Calculated properties

Se in No. 12, pressure: 2 GPa by r2SCAN => longest distance from Se to its first shell of neighbours 3.074 Å, change in volume -3.351 %
Ge$_6$SSe$_2$Te$_3$ in No. 12, pressure: 3 GPa by PBE => longest distance from Se to its first shell of neighbours 2.804 Å, change in volume -4.919 %
In3Sb3SeTe8 in Cm, -0.8% biaxial strain in the (001) plane by PBE+D3(BJ) => longest distance from Se to its first shell of neighbours 2.745 Å, strain normal to the (001) plane 1.056 %
Cu$_2$WS$_2$Se$_2$ in No. 42, pressure: 2 GPa by PBE+D3(BJ) => longest distance from Se to its first shell of neighbours 2.414 Å, change in volume -5.657 %
Hf$_2$ZrSe$_4$Te$_2$ in No. 12, under biaxial strain of +4.5% in the (100) plane by PBE+D3(BJ) => longest distance from Se to its first shell of neighbours 2.725 Å, strain normal to the (100) plane -1.657 %
ordered PbSn$_4$Se$_{2.5}$Te$_{2.5}$ in No. 8, under biaxial strain of -1.6% in the (001) plane by r2SCAN => longest distance from Se to its first shell of neighbours 3.415 Å, strain normal to the (001) plane 1.664 %
Pb2MgSSe2 in Immm by PBEsol => longest distance from Se to its first shell of neighbours 3.129 Å
ordered CdS$_{0.5}$Se$_{0.5}$ in No. 8, under biaxial strain of +0.5% in the (100) plane by PBE => longest distance from Se to its first shell of neighbours 2.680 Å, strain normal to the (100) plane -0.569 %
PbSe in No. 63, pressure: 4 GPa by rev-vdW-DF2 => longest distance from Se to its first shell of neighbours 3.032 Å, change in volume -8.255 %
ordered WS$_{1.5}$Se$_{0.5}$ in No. 8, -1% uniaxial deformation along [010] by PBE+D3(BJ) => longest distance from Se to its first shell of neighbours 2.540 Å, mean transverse strain 0.204 %
Co$_2$GeS$_2$Se in No. 4, under biaxial strain of -1.2% in the (010) plane by PBEsol => longest distance from Se to its first shell of neighbours 2.372 Å, strain normal to the (010) plane 0.450 %
Se$_3$Cl$_2$ in No. 14, +1.2% uniaxial deformation along [100] by r²SCAN+D3(BJ) => longest distance from Se to its first shell of neighbours 2.518 Å, mean transverse strain -0.227 %
Sn$_3$S$_2$Se in No. 12, -2% uniaxial deformation along [001] by rev-vdW-DF2 => longest distance from Se to its first shell of neighbours 3.004 Å, mean transverse strain 0.620 %
CdZn$_2$SeTe$_2$ in No. 8, under biaxial strain of -1.2% in the (010) plane by r2SCAN => longest distance from Se to its first shell of neighbours 2.644 Å, strain normal to the (010) plane 0.987 %
ordered Cd$_{0.4}$Hg$_{0.6}$Se$_{0.4}$Te$_{0.6}$ in No. 44, under biaxial strain of -1.5% in the (001) plane by PBEsol => longest distance from Se to its first shell of neighbours 2.686 Å, strain normal to the (001) plane 2.140 %
Zr2Sn3Se10 in C2/m, +1% biaxial strain in the (100) plane by PBE+D3(BJ) => longest distance from Se to its first shell of neighbours 2.786 Å, strain normal to the (100) plane -1.023 %